We ran r2SCAN+rVV10 on SnRh2ZnO6 in P-3m1, #164 and found that its density ρ is 7.22 g cm⁻³, its signed distance to the hull of all other phases (positive above) is 250 meV atom⁻¹ and its atomisation energy per atom is 4.55 eV per atom.
We ran PBEsol+DMFT at 600 K with a fixed double counting on PdNiCa2NH in Pmmm, #47 (double counting: fixed, bands: pbesol, kelvin: 600) and found that its smaller of the magnetic-ion shares of the valence and conduction band edge states in DMFT, taken as 0 when no gap exists or a wide band sets it is 0.00 %.
We ran r2SCAN+rVV10 on AlCu3As2 in P-4m2, #115 and found that its magnetic moment per atom is 0.00 Bohr magnetons per atom.
We ran DFT (r2SCAN) on Cr9Cd3S16 in Cmc2_1, #36 and found that its mean atomic volume is 19.0 Å³ per atom.